Calculated properties

Ti3Sn intermetallic (Pm-3m, cubic), -0.8% biaxial strain in the (001) plane; PET-OMat-S (machine-learned potential) (remark: without LO-TO splitting); highest-frequency Γ mode without LO–TO splitting: 243 cm^-1
Ge2SSeTe2 (P3m1, trigonal), on the lattice of Sn2SSeTe2; rVV10 (remark: without LO-TO splitting); highest-frequency Γ mode without LO–TO splitting: 214 cm^-1